Crystal & Symmetry & Case & Functional & EA [eV] \\
\hline
(101) Ca$_2$BeSi$_2$O$_7$ surface & P$\bar{4}$2$_1$m & O termination above Ca, 2 O, Si and BeO, from the bulk band edges & r2SCAN meta-GGA & 1.04 \\
(001) PbZr$_3$O$_7$ surface & P2$_1$/m & O termination above O and Zr, from the bulk band edges & r2SCAN meta-GGA & 2.05 \\